DFT results

Calculations on CsRb₂Sb₂Cl₉ (No. 164) with r²SCAN+rVV10 shifted to the HSE06 gap yield a static refractive index n(0) of 1.99, a clamped-ion dielectric permittivity ε(∞) of 3.97, a refractive index at 589 nm of 2.13, a static electronic birefringence of 0.005, a birefringence at 589 nm of 0.006 and an Abbe no. of 8.1.
With r²SCAN+rVV10, we obtain for BaAg₂SnTe₄ (No. 23) a mean atomic volume of 33.5 Å3/atom.
With r²SCAN+rVV10 shifted to the HSE06 gap, we obtain for C₈H₈O₅ (No. 2) a photon energy hν at the 1 per micron onset of direct absorption of 4.68 eV, a calculated E_onset − Eg of 0.00 eV, a photon energy hν at the 10 per micron onset of direct absorption of 4.73 eV, an α_dir(589 nm) of 0.00 per μm and an ideal solar cell efficiency for a 0.5 μm thick absorber with direct absorption only of 0.0 %.
With DFT-r2SCAN, we obtain for MnPaPu₂O₈ (No. 2) a minimum manganese–oxygen bond distance d_min of 1.91 angstrom, a minimum protactinium–oxygen bond distance d_min of 2.14 angstrom and a minimum plutonium–oxygen bond distance d_min of 2.23 angstrom.
With DFT-r2SCAN, we obtain for Mg₁₄TiVO₁₆ (No. 47) a Neel temperature of 135 K, a TMF of 327 K, an asymptotic Curie temperature of -326 K, a spin-wave bandwidth of 87 meV, a highest magnon speed of 35 km/s and a spin-wave velocity along the slowest direction of 1.3 km/s.
Calculations on antiperovskite Nd3InN (Pm-3m) with DFT-r2SCAN yield a n(Nd 5d) per atom summed over filled states of 1.9, a mean energy of the filled neodymium 5d states measured from the Fermi level of -1.91 eV, a n(In 5s) per atom summed over filled states of 1.2, a mean energy of the filled indium 5s states measured from the Fermi level of -5.43 eV, a n(In 5p) per atom summed over filled states of 2.4 and a mean energy of the filled indium 5p states measured from the Fermi level of -1.39 eV.
Calculations on Sc₂HfZr₄Ti (No. 123) with DFT-r2SCAN yield a Zr NQCC (absolute value) of 4.75 MHz, a Zr NQR frequency ν_NQR (highest line) of 1.26 MHz, an electric field gradient (EFG) Vzz at titanium nuclei of -0.77 ×10²¹ V/m², an asymmetry parameter of the electric field gradient at Ti of 0.23, a Ti NQCC (absolute value) of 4.62 MHz and a Ti NQR frequency ν_NQR (highest line) of 0.984 MHz.
With r²SCAN+rVV10, we obtain for C₁₅H₁₈ClNO (No. 4) a n(C 2p) per atom summed over filled states of 2.9, a C 2p-band center vs. VBM (occupied states) of -4.47 eV, a n(H 1s) per atom summed over filled states of 0.7, a H 1s-band center vs. VBM (occupied states) of -5.07 eV, a n(O 2p) per atom summed over filled states of 4.7 and an O 2p-band center vs. VBM (occupied states) of -2.80 eV.